Task: estimate the r2SCAN+rVV10 shifted to the HSE06 gap result for C14H10O8 [C2/c, no. 15].
Answer: refractive index at 589 nm (at 32° from c) 1.81, refractive index at 589 nm (along b) 1.97 and refractive index at 589 nm (at 14° from a) 2.51

Task: estimate the r2SCAN+rVV10 shifted to the HSE06 gap result for AuSb2Xe2F12 [P-1, no. 2].
Answer: refractive index at 589 nm (at 38° from b) 1.60, refractive index at 589 nm (nearly perpendicular to the bc plane) 1.68 and refractive index at 589 nm (at 35° from c) 1.94

Q: What does r2SCAN shifted to the HSE06 gap give for bismuth oxyselenide (Bi2O2Se) [I4/mmm, no. 139]?
A: The refractive index at 589 nm (across c) is 4.07 and the refractive index at 589 nm (along c) is 3.30.

Task: estimate the r2SCAN+rVV10 shifted to the HSE06 gap result for γ′-GaSe [R-3m].
Answer: refractive index at 589 nm (across c) 2.88 and refractive index at 589 nm (along c) 2.92
Experimentally, GaSe (phase not stated) has a refractive index of 2.81 (single crystal, at 10600 nm, in the basal plane, 293 K) and a refractive index of 2.46 (single crystal, at 3000 nm, along c).